First-principles data

A neutral zinc antisite on the cadmium site (Zn_{Cd}) (site 3 of 4) in monoclinic ordered Mg0.125Cd0.5Zn0.375S (space group No. 8) (32-atom cell, from the pure elements) was studied in r²SCAN, where its ΔE_f equals -0.4 eV.
A two-dimensional crystal of trigonal scandium(III) selenide (Sc2Se3) (space group No. 164) (3 layers) was studied in LDA, where its EA equals 5.1 eV.
tetragonal CoGeLaN (space group No. 129) was studied in PBEsol, where its atomic volume equals 16 Å³ per atom.
Within HSE06, an oxygen-on-nitrogen substitution (O_{N}) (site 2 of 4) in monoclinic N4Si2Sn (space group No. 9) (1 in 16) is found to have a calculated widest band gap in the vicinity of the Fermi level of 1.465 eV, a calculated energy gap between occupied and unoccupied states of 0.942 eV, a net spin magnetic moment per cell of 1 μB and a largest on-site spin moment of 0.317 μB.
NaTbS2 (space group R-3m) was studied in SevenNet-0 (machine-learned potential), where its atomic volume equals 23 Å³ per atom.
rhombohedral InSSeZr(11-20) (space group No. 160) (7.2 Å film) was studied in SCAN+rVV10, where its E_vac − E_F equals 4.2 eV.
Within r²SCAN+D3(BJ), a two-dimensional crystal of tetragonal AtLaO (space group No. 129) (2 layers) is found to have an ionisation energy of 6.2 eV.
Within HISS, the (10-10) surface of CoPt2O6 (space group P-31m) (13.2 Å film) is found to have a largest on-site spin moment of 3.243 μB.
Within r²SCAN, a neutral antimony antisite on the tin site (Sb_{Sn}) in tetragonal Au2BaSbSn (space group No. 119) (25-atom cell) is found to have an average outward displacement of the defect's nearest neighbors of 0.054 Å and a maximum host-atom displacement of 0.070 Å.
Within r²SCAN+rVV10, a two-dimensional crystal of hexagonal nickel chloride (NiCl2) (space group No. 186) (1 layer) is found to have an ionisation energy of 7.3 eV.
A (10-10) slab of hexagonal cesium bromide (CsBr) (space group No. 194) (12.9 Å film) was studied in HSE12 (remark: doubtful: it includes the strain energy of another functional's geometry), where its surface energy per unit area equals 0.1 J m⁻².
Within HSE06, a rhenium-on-silicon substitution (Re_{Si}) (site 1 of 2) in alpha-silicon nitride (space group No. 159) (1 in 12) (remark: doubtful) is found to have a substitutional energy of 5.6 eV.
Within r²SCAN+D3(BJ), monoclinic ordered MoS1.4Se0.2Te0.4 (space group No. 8) is found to have an average interlayer spacing of 6.510 Å.
Within PBEsol, Co4AgAl5 (space group P4/mmm) is found to have an electronic density of states near the Fermi level (within about 0.4 eV) of 0.475 states/eV per atom.
Within HSE06, a neutral vacancy on the zinc sublattice (V_{Zn}) in orthorhombic Al2Pt5Zn (space group No. 65) (32-atom cell, from the pure elements) (remark: doubtful: it includes the strain energy of another functional's geometry) is found to have a ΔE_f of 2.4 eV.
Within HSE06, orthorhombic Rh3W(001) (space group No. 59) (9.5 Å film) is found to have an E_vac − E_F of 5.0 eV.
Within r²SCAN, a neutral Ga-on-Rh antisite in Ir2RhGa4 (space group I4/mmm) (28-atom cell) is found to have an average outward displacement of the defect's nearest neighbors of 0.038 Å and a maximum host-atom displacement of 0.069 Å.
Within r²SCAN, orthorhombic As3PPd2Sr (space group No. 44) is found to have an average nearest-neighbor distance around As (CN = 4) of 2.449 Å.
orthorhombic Ba5Cd5Zn (space group No. 38) was studied in PET-OMat-S (machine-learned potential), where its formation energy per atom equals -0.3 eV/atom.
monoclinic La2SiZn(010) (space group No. 11) (10.3 Å film) was studied in r²SCAN+SOC (remark: doubtful: it includes the strain energy of another functional's geometry), where its surface energy per unit area equals 1.0 J m⁻².
Within TPSS, orthorhombic Al4Ca2PdPt5 (space group No. 65) (remark: doubtful: it includes the strain energy of another functional's geometry) is found to have a formation energy per atom of -1.0 eV/atom.
orthorhombic CTeY3(100) (space group No. 63) (7.6 Å film) was studied in HSE06 (remark: doubtful: it includes the strain energy of another functional's geometry), where its surface energy per unit area equals 1.2 J m⁻².
Within SCAN+rVV10, orthorhombic ordered Al0.6In0.4P0.4Sb0.6 (space group No. 44) (remark: doubtful: it includes the strain energy of another functional's geometry) is found to have a formation energy per atom of -0.3 eV/atom.
A vanadium-on-manganese substitution in tetragonal dimanganese boride (Mn2B) (space group No. 140) (1 in 16) was studied in BLYP, where its electronic density of states near the Fermi level (within about 0.4 eV) equals 0.975 states/eV per atom.